Calculated properties

At the DFT (LDA) level, ordered Mg0.5Zn0.5O (space group P4/mmm) shows a heat of formation of -2.38 eV atom⁻¹. At the DFT-PBE level, CNTa2 (space group P-62m) ((2,2) superlattice) shows a calculated bandgap energy of 0.00 eV. According to PET-OMat-S (machine-learned potential), CoNiPd (space group P3m1) has an elastic tensor component C44 of 69.74 GPa and a highest zone-center phonon frequency of the computed cell of 271.1 cm⁻¹. At the DFT (r2SCAN) level, AgAuCo2Fe4 (space group Pmmm) ((1,1) superlattice) shows a density of states N(E) averaged over approximately EF ± 0.4 eV of 0.638 states/eV per atom, a spin polarisation in the vicinity of the Fermi level of -57.93 % and a maximum site-projected spin moment of 2.993 Bohr magnetons. According to HSE06@PBE, a sheet of InGaS2 (two layers, parallel, S over S) has a calculated lowest direct bandgap of 2.472 eV. At the PET-OMAD-S (machine-learned potential) level, SSeTiW (space group P3m1) shows a volume per atom of 15.0 Å3/atom. According to PBE+D3(BJ), a 2D form of ordered GaSe0.5S0.5 (bilayer, parallel stacking, S over Se) has a bilayer binding energy of 0.196 J m⁻². At the DFT (r2SCAN) level, WSeS (tungsten sulfide selenide) (space group P-3m1) ((2,2) superlattice) shows a reciprocal of the direction-averaged inverse hole effective mass of 0.708 m_e.